Simulation summary

monoclinic (P21/c) ZrO2 with Al on 12.5% of the cation sites and compensating vacancies on 3.12% of the O sites, with the dopants clustered on neighbouring sites, stress-free, Zr28Al4O62 cell by r²SCAN (remark: not checked against measurements) -> energy relative to the polar o-phase (Pca2_1) -35.8 meV per formula unit
N2O* → NO* + N* on Mo(110), 1.1 C6H5CH3 per nm² precoverage, lateral cell area: 1.75 nm² by harmonic transition-state theory on RPBE//rev-vdW-DF2 (remark: an adsorbed state may be short-lived; it may split as it lands) -> log10(k_1/s⁻¹), forward step, T = 200 °C 12.8, log10(k_1/s⁻¹), forward step, T = 300 °C 12.8, log10(k_1/s⁻¹), forward step, T = 400 °C 12.8
hydroxylated wurtzite ZnO(0001) with 5.6×10¹⁴ cm⁻² bridging OH groups, reaction O-H* + Zn(acac)2 → O-Zn(acac)* + Hacac (first ligand exchange), lateral cell area of 1.08 nm² by r2SCAN+rVV10 (remark: the polar slab has an unscreened field) -> bond distance of the new Zn-O bond in the product state 1.88 Å
adsorbed Os monomer on clean W2N(001) in the tetragonal β-Mo2N-type phase by r2SCAN+rVV10 (remark: this method missed its lab check on barriers; the adatom is metastable, as it's lower once it enters or rearranges the surface; the slab's magnetism may be an artefact; the surface is metastable, as it has a lower form) -> E_d (hopping, easiest direction) 1.429 eV
quartz (silicon(IV) oxide) (P3_221), F_O–V_O pair, μ_tot(q = +1) = 0 μB, μ_tot(q = 0) = 1 μB by DD-r2SCAN (remark: such values missed their lab check) -> relaxation energy in charge state +1, from the equilibrium geometry of charge state 0 2.23 eV, relaxation energy in charge state 0, from the equilibrium geometry of charge state +1 2.60 eV
diamond (carbon), point defect Rh_C, μ_tot(q = 0) = 1 μB, μ_tot(q = -1) = 0 μB by HSE (remark: the spin is unsure) -> offset ΔQ of the potential energy curve minima for charge states 0 and -1 2.23 amu^½ Å, largest single-atom relaxation between charge states 0 and -1 0.19 Å
diamond cubic Si (Fd-3m), Br on Si's site, charge +2, 1 unpaired electron, no free-carrier scattering, 1e20 defects/cm³ by HSE06 (partly with r2SCAN force constants) + T-matrix and Boltzmann transport (remark: the same calculation in r2SCAN missed its lab check on dopants that give free carriers; leaves out scattering by the defect's spin or reorientation; from a small supercell, whose images affect the defect strongly; rough, as an atom is too loosely held to be harmonic) -> κ_ph at T = 200 K 78.6 W/m·K, κ_ph at T = 400 K 48.0 W/m·K, κ_ph at T = 600 K 35.6 W/m·K
bond scission in HCOOH* to give HCO* and OH* on Ir(111) with a pre-existing PF3 adlayer of density 2.9 nm⁻², lateral cell area: 1.03 nm² by harmonic transition-state theory on r2SCAN+rVV10//rev-vdW-DF2 (remark: the same calculation in rev-vdW-DF2 missed its lab check on clean surfaces' barriers) -> log10(k_1/s⁻¹), forward step, T = 200 °C 8.3, log10(k_1/s⁻¹), forward step, T = 300 °C 8.9, log10(k_1/s⁻¹), forward step, T = 400 °C 9.3, base-10 logarithm of the per-site reverse rate constant in s⁻¹ at 300 °C and unit coverages 9.3
MFM capacitor at V = 0 (film: Pca21 Hf0.5Zr0.5O2 (111), both electrodes: Ru (0001)), 6 cation planes thick, ordered alloy, hcp Ru strained to fit the film, abrupt single-domain model, polarization counted from cubic fluorite, with Zr in place of all the outermost cations at its top interface, polarized toward the top interface by r2SCAN+rVV10 (remark: not checked against measurements) -> out-of-plane electric field E_z inside the film (negative if antiparallel to P) 1.9 MV/cm
gaseous CH2OMe, name: methoxymethyl radical by binary-encounter-Bethe (BEB) theory on G0W0 levels//ωB97X-D3(BJ) (remark: not checked against measurements) -> total ionisation cross section σ_ion for 50 eV electrons 6.94 Å², total ionisation cross section σ_ion for 70 eV electrons 7.51 Å², total ionisation cross section σ_ion for 100 eV electrons 7.44 Å², total ionisation cross section σ_ion for 200 eV electrons 6.06 Å², total ionisation cross section σ_ion for 500 eV electrons 3.62 Å², total ionisation cross section σ_ion for 1000 eV electrons 2.21 Å²
MgO (magnesium monoxide), Al_Mg–B_Mg pair, most stable geometry for each charge state by HSE (remark: the supercell may bias an open shell's anisotropy; not checked against measurements) -> (+2/+1) charge transition level above the VBM at -1.5% hydrostatic volume change 5.393 eV, (+2/+1) charge transition level above the VBM at +1.5% hydrostatic volume change 5.457 eV, defect level (+2/+1) above E_v with -2% biaxial strain in the (001) plane, in the energetically preferred orientation 5.327 eV, defect level (+2/+1) above E_v with +2% biaxial strain in the (001) plane, in the energetically preferred orientation 5.457 eV, thermodynamic transition level (+2/+1) relative to the valence band maximum, uniaxial stress along [110] giving -1% strain, energetically preferred orientation 5.361 eV, thermodynamic transition level (+2/+1) relative to the valence band maximum, uniaxial stress along [110] giving +1% strain, energetically preferred orientation 5.376 eV
trisilylamine adsorbed on bare monoclinic HfO2(001), coverage 0.95 per nm², reacted: split into Si3NH8 (on Hf and O) and H (on Hf), 1 Si-H bond opened by r2SCAN+rVV10 (remark: not checked against measurements; the surface is metastable, as it has a lower form; other products may be lower) -> reaction energy for chemisorption from the gas, with reaction at the surface (negative = exothermic) -2.80 eV